Computed values

compound, symmetry, theory, result
orthorhombic Sr-Pt-Ga compound SrPtGa₂, Cmcm, r2SCAN, "free-carrier plasma frequency 4.54 eV; RMS Fermi velocity 6.04 ×10⁵ m/s; resistivity–mean free path product (ρλ) 14.8 ×10⁻¹⁶ Ω m²; ħω_p,min 3.02 eV; ħω_p (max) 5.15 eV; ρ × λ (best axis) 11.3 ×10⁻¹⁶ Ω m²"
rhombohedral Ca-Mg-Zn compound Ca₂MgZn₃, R3̄m, r2SCAN, "free-carrier plasma frequency 5.55 eV; RMS Fermi velocity 6.63 ×10⁵ m/s; resistivity–mean free path product (ρλ) 11.8 ×10⁻¹⁶ Ω m²; ħω_p,min 5.25 eV; ħω_p (max) 5.70 eV; ρ × λ (best axis) 11.5 ×10⁻¹⁶ Ω m²"
orthorhombic Ca-Mg-In compound Ca₃Mg₂In₉, Immm, r2SCAN, "free-carrier plasma frequency 4.33 eV; RMS Fermi velocity 7.06 ×10⁵ m/s; resistivity–mean free path product (ρλ) 19.5 ×10⁻¹⁶ Ω m²; ħω_p,min 4.08 eV; ħω_p (max) 4.73 eV; ρ × λ (best axis) 17.3 ×10⁻¹⁶ Ω m²"
SrW4O12, Im-3m, r²SCAN+U, free-carrier plasma frequency 4.23 eV; RMS Fermi velocity 7.39 ×10⁵ m/s; resistivity–mean free path product (ρλ) 20.3 ×10⁻¹⁶ Ω m²; degree of spin polarization of the current 13 %
orthorhombic Zr-Pd-Au compound ZrPdAu₂, Pmmn, r2SCAN, "free-carrier plasma frequency 4.10 eV; RMS Fermi velocity 5.12 ×10⁵ m/s; resistivity–mean free path product (ρλ) 16.7 ×10⁻¹⁶ Ω m²; ħω_p,min 3.23 eV; ħω_p (max) 5.17 eV; ρ × λ (best axis) 11.0 ×10⁻¹⁶ Ω m²"
orthorhombic strontium gallium germanide (Sr₃Ga₂Ge₃), Cmcm, r2SCAN, "free-carrier plasma frequency 1.79 eV; RMS Fermi velocity 3.95 ×10⁵ m/s; resistivity–mean free path product (ρλ) 64.2 ×10⁻¹⁶ Ω m²; ħω_p,min 1.29 eV; ħω_p (max) 2.11 eV; ρ × λ (best axis) 45.9 ×10⁻¹⁶ Ω m²"
tetragonal Ge1 La8 P5, I4̄, r²SCAN+rVV10, "free-carrier plasma frequency 1.96 eV; RMS Fermi velocity 2.02 ×10⁵ m/s; resistivity–mean free path product (ρλ) 27.7 ×10⁻¹⁶ Ω m²; ħω_p,min 1.94 eV; ħω_p (max) 1.99 eV; ρ × λ (best axis) 27.6 ×10⁻¹⁶ Ω m²"
monoclinic scandium cobalt silicide (Sc₂CoSi₂), C2/m, r2SCAN, "free-carrier plasma frequency 2.31 eV; RMS Fermi velocity 2.44 ×10⁵ m/s; resistivity–mean free path product (ρλ) 24.8 ×10⁻¹⁶ Ω m²; ħω_p,min 1.74 eV; ħω_p (max) 2.54 eV; ρ × λ (best axis) 19.8 ×10⁻¹⁶ Ω m²"
tetragonal Y-Zr-Rh-Ir compound YZrRhIr, P4mm, r2SCAN, "free-carrier plasma frequency 5.13 eV; RMS Fermi velocity 5.17 ×10⁵ m/s; resistivity–mean free path product (ρλ) 10.3 ×10⁻¹⁶ Ω m²; ħω_p,min 4.81 eV; ħω_p (max) 5.73 eV; ρ × λ (best axis) 9.26 ×10⁻¹⁶ Ω m²"
tetragonal Ti-Mo-Ir compound Ti₅MoIr₄, P4/mmm, r2SCAN, "free-carrier plasma frequency 4.28 eV; RMS Fermi velocity 3.54 ×10⁵ m/s; resistivity–mean free path product (ρλ) 10.2 ×10⁻¹⁶ Ω m²; ħω_p,min 2.12 eV; ħω_p (max) 5.03 eV; ρ × λ (best axis) 7.44 ×10⁻¹⁶ Ω m²"
monoclinic Au-Sn-Bi compound Au₃Sn₂Bi₂, C2/m, r²SCAN+rVV10, "free-carrier plasma frequency 5.49 eV; RMS Fermi velocity 9.00 ×10⁵ m/s; resistivity–mean free path product (ρλ) 15.8 ×10⁻¹⁶ Ω m²; ħω_p,min 4.25 eV; ħω_p (max) 6.11 eV; ρ × λ (best axis) 12.9 ×10⁻¹⁶ Ω m²"
trigonal lanthanum scandium copper silicide (LaScCu₂Si₂), P3̄m1, r2SCAN, "free-carrier plasma frequency 2.78 eV; RMS Fermi velocity 3.98 ×10⁵ m/s; resistivity–mean free path product (ρλ) 27.6 ×10⁻¹⁶ Ω m²; ħω_p,min 1.92 eV; ħω_p (max) 3.13 eV; ρ × λ (best axis) 23.1 ×10⁻¹⁶ Ω m²"
orthorhombic scandium selenide (Sc₃Se₄), Cmmm, r2SCAN, "free-carrier plasma frequency 3.44 eV; RMS Fermi velocity 5.98 ×10⁵ m/s; resistivity–mean free path product (ρλ) 25.1 ×10⁻¹⁶ Ω m²; ħω_p,min 3.12 eV; ħω_p (max) 3.63 eV; ρ × λ (best axis) 23.1 ×10⁻¹⁶ Ω m²"
tetragonal Ta-W-Ru compound Ta₅W₄Ru, P4/mmm, r2SCAN, "free-carrier plasma frequency 5.67 eV; RMS Fermi velocity 6.51 ×10⁵ m/s; resistivity–mean free path product (ρλ) 11.2 ×10⁻¹⁶ Ω m²; ħω_p,min 4.48 eV; ħω_p (max) 6.18 eV; ρ × λ (best axis) 9.45 ×10⁻¹⁶ Ω m²"
trigonal cerium aluminum silicide (CeAlSi₂), P3̄m1, r2SCAN, "free-carrier plasma frequency 2.60 eV; RMS Fermi velocity 3.84 ×10⁵ m/s; resistivity–mean free path product (ρλ) 30.9 ×10⁻¹⁶ Ω m²; ħω_p,min 1.28 eV; ħω_p (max) 3.05 eV; ρ × λ (best axis) 22.9 ×10⁻¹⁶ Ω m²"
HfAgB, P-3m1, r2SCAN, "free-carrier plasma frequency 2.70 eV; RMS Fermi velocity 3.33 ×10⁵ m/s; resistivity–mean free path product (ρλ) 24.8 ×10⁻¹⁶ Ω m²; ħω_p,min 2.59 eV; ħω_p (max) 2.76 eV; ρ × λ (best axis) 24.0 ×10⁻¹⁶ Ω m²"